With DFT (r2SCAN), we obtain for Ta3W2Ni4 in R-3m a density of 15.16 g/cc, an energy above the convex hull of competing phases of 106 meV/atom, a cohesive energy per atom of 6.64 eV atom⁻¹ and a N(EF) of 0.82 per eV per atom. Calculations on GdBi8Ge7SbTe19 in Cm with r2SCAN+rVV10 yield a density of 7.10 g/cc, an energy above the convex hull of competing phases of 59 meV/atom and a cohesive energy per atom of 3.11 eV atom⁻¹. With r2SCAN+rVV10, we obtain for CsRh28Te4 in P4/mmm a density of 9.93 g/cc, an energy above the convex hull of competing phases of 43 meV/atom, a cohesive energy per atom of 5.37 eV atom⁻¹ and a N(EF) of 0.99 per eV per atom. With r2SCAN+rVV10, we obtain for ordered In0.8Ga0.2As in R3m a density of 5.55 g/cc, an energy above the convex hull of competing phases of 20 meV/atom and a cohesive energy per atom of 3.25 eV atom⁻¹. With r2SCAN+rVV10, we obtain for NaGdGe30Te24Se8 in R3m a density of 5.89 g/cc, an energy above the convex hull of competing phases of 81 meV/atom and a cohesive energy per atom of 3.40 eV atom⁻¹. Calculations on Mg8CdMo15O32 in Cm with r2SCAN+U yield a density of 5.51 g/cc. With DFT (r2SCAN), we obtain for NaSrB2S4 in I4/mcm a density of 2.62 g/cc, an energy above the convex hull of competing phases of 415 meV/atom, a cohesive energy per atom of 4.18 eV atom⁻¹ and a N(EF) of 0.46 per eV per atom. Calculations on BiTeSe in C2/m with r2SCAN+rVV10 yield a density of 7.21 g/cc, an energy above the convex hull of competing phases of 48 meV/atom, a cohesive energy per atom of 2.86 eV atom⁻¹ and a N(EF) of 0.04 per eV per atom. Calculations on FeAs3 in P21/c with DFT (r2SCAN) yield a density of 6.81 g/cc, an energy above the convex hull of competing phases of 46 meV/atom and a cohesive energy per atom of 3.37 eV atom⁻¹. Calculations on Ti4Os2O in Fd-3m with DFT (r2SCAN) yield a density of 10.00 g/cc, a cohesive energy per atom of 6.58 eV atom⁻¹ and a N(EF) of 0.585 per eV per atom. With r2SCAN+rVV10, we obtain for Mg4NiTe4 in R3m a density of 4.16 g/cc, an energy above the convex hull of competing phases of 216 meV/atom and a cohesive energy per atom of 3.16 eV atom⁻¹. Calculations on AcTaO4 in Pnma with r2SCAN+rVV10 yield a density of 9.12 g/cc, an energy above the convex hull of competing phases of 15 meV/atom and a cohesive energy per atom of 7.50 eV atom⁻¹. With DFT (r2SCAN), we obtain for Mg2NCl in R-3m a density of 2.92 g/cc, an energy above the convex hull of competing phases of 5 meV/atom and a cohesive energy per atom of 3.76 eV atom⁻¹. With DFT (r2SCAN), we obtain for AuB6N4 in P-3 a density of 4.73 g/cc, an energy above the convex hull of competing phases of 126 meV/atom, a cohesive energy per atom of 6.31 eV atom⁻¹ and a N(EF) of 0.07 per eV per atom. With DFT (r2SCAN), we obtain for TaVNiPt5 in P4/mmm a density of 17.82 g/cc, an energy above the convex hull of competing phases of 88 meV/atom, a cohesive energy per atom of 6.26 eV atom⁻¹ and a N(EF) of 0.37 per eV per atom. Calculations on Cu6GaGe in P4/mmm with DFT (r2SCAN) yield a density of 8.87 g/cc, an energy above the convex hull of competing phases of 28 meV/atom, a cohesive energy per atom of 3.79 eV atom⁻¹ and a N(EF) of 0.30 per eV per atom. With vdW-DF-cx, we obtain for RbTlPdI4 in P4/mmm a density of 5.17 g/cc and an energy above the convex hull of competing phases of 34 meV/atom. Calculations on KNiO2 in I-42d with r2SCAN+U yield a density of 3.63 g/cc and an energy above the convex hull of competing phases of 67 meV/atom. With r2SCAN+rVV10, we obtain for potassium bismuthate (KBiO3) in C2/m (without spin polarization) a density of 5.67 g/cc and a cohesive energy per atom of 3.66 eV atom⁻¹. Calculations on Zn9In(CN2)10 in P1 (without spin polarization) with DFT (r2SCAN) yield a density of 3.46 g/cc and a cohesive energy per atom of 4.81 eV atom⁻¹. With DFT (r2SCAN), we obtain for YCo2B4 in Immm a density of 6.03 g/cc, an energy above the convex hull of competing phases of 238 meV/atom, a cohesive energy per atom of 5.75 eV atom⁻¹ and a N(EF) of 0.35 per eV per atom. Calculations on ZnIn2S4 in I-4 with r2SCAN+rVV10 yield a density of 4.24 g/cc, an energy above the convex hull of competing phases of 30 meV/atom and a cohesive energy per atom of 3.56 eV atom⁻¹. As measured, ZnIn2S4 ((III)a layered polytype, R3m) has a density of 4.38 g/cm³. Calculations on thallium bismuth disulfide (TlBiS2) in Fd-3m with DFT (r2SCAN) yield a density of 7.34 g/cc and a cohesive energy per atom of 3.04 eV atom⁻¹. With r2SCANh, we obtain for Zn8Ta7O24(NSO3) in Pm a density of 6.53 g/cc and an energy above the convex hull of competing phases of 130 meV/atom. Calculations on ScPt5 in Cmmm with DFT (r2SCAN) yield a density of 18.06 g/cc, an energy above the convex hull of competing phases of 6 meV/atom, a cohesive energy per atom of 6.16 eV atom⁻¹ and a N(EF) of 0.95 per eV per atom. With DFT (r2SCAN), we obtain for TlNiCo2S6 in P-31m a density of 4.62 g/cc, an energy above the convex hull of competing phases of 55 meV/atom, a cohesive energy per atom of 3.78 eV atom⁻¹ and a N(EF) of 0.50 per eV per atom. Calculations on carborundum (SiC) in P3m1 with DFT (r2SCAN) yield a density of 3.18 g/cc, an energy above the convex hull of competing phases of 51 meV/atom and a cohesive energy per atom of 6.39 eV atom⁻¹. Measurements on SiC (hexagonal, P63mc) find a density of 3.17 g/cm³ (single crystal, specific gravity). Measurements on SiC (phase not stated) find a cohesive energy of 283 kcal/mol, or 6.14 eV per atom (heat of vaporization). Calculations on CaPdF4 in I4/mcm with DFT (r2SCAN) yield a density of 4.59 g/cc, an energy above the convex hull of competing phases of 8 meV/atom and a cohesive energy per atom of 4.44 eV atom⁻¹. Measurements on CaPdF4 (I4/mcm) find a density of 4.58 g/cm³ (KBrF4 type, X-ray). Calculations on ZnTi4N3 in P63/mmc with DFT (r2SCAN) yield a density of 5.53 g/cc, an energy above the convex hull of competing phases of 26 meV/atom, a cohesive energy per atom of 5.87 eV atom⁻¹ and a N(EF) of 0.53 per eV per atom. Calculations on ordered Hf0.25Zr0.75C in P-6m2 with DFT (r2SCAN) yield a density of 7.90 g/cc, an energy above the convex hull of competing phases of 144 meV/atom, a cohesive energy per atom of 7.62 eV atom⁻¹ and a N(EF) of 0.20 per eV per atom. Calculations on LaY2ScNi4 in Pmm2 with DFT (r2SCAN) yield a density of 6.26 g/cc, an energy above the convex hull of competing phases of 39 meV/atom, a cohesive energy per atom of 4.69 eV atom⁻¹ and a N(EF) of 0.63 per eV per atom. Calculations on WIrPt2 in I-4m2 with DFT (r2SCAN) yield a density of 21.27 g/cc, an energy above the convex hull of competing phases of 84 meV/atom, a cohesive energy per atom of 6.84 eV atom⁻¹ and a N(EF) of 0.61 per eV per atom.